DFT results

crystal & space group & case & theory & remark & surface energy [J/m²] \\
\hline
Ru4Sr3Ge4(110) surface & I-43m, #217 & - & DFT (r2SCAN) & - & 1.16 \\
BiSrO3(111) surface & P21/c, #14 & - & DFT (r2SCAN) & perhaps lowered by a distortion & 0.68 \\
Pr3Si2(100) surface & P4/mbm, #127 & - & DFT (r2SCAN) & - & 1.01 \\
ZrRhGe & Pnma & (101) surface & DFT (r2SCAN) & - & 1.84 \\
SnGa2Mn2(201) surface & C2/m, #12 & - & DFT (r2SCAN) & - & 0.82 \\
Co8VY3(0001) surface & R3m, #160 & alternative slab cut & DFT (r2SCAN) & - & 1.64 \\
AlEr2(100) surface & Pnma, #62 & - & DFT (r2SCAN) & - & 1.29 \\
Ru2BaO6(10-11) surface & P-31m, #162 & - & DFT (r2SCAN) & - & 0.75 \\
Ga3InSe4(0001) surface & P63mc, #186 & - & r²SCAN+rVV10 & - & 0.13 \\
Ni16Mn15Ti(110) surface & Fm-3m, #225 & - & DFT (r2SCAN) & - & 1.97 \\
AgSb2S3Cl(10-3) surface & P21/m, #11 & - & DFT (r2SCAN) & - & 0.25 \\
BeIrCa(001) surface & P4/nmm, #129 & - & r²SCAN+rVV10 & - & 0.39 \\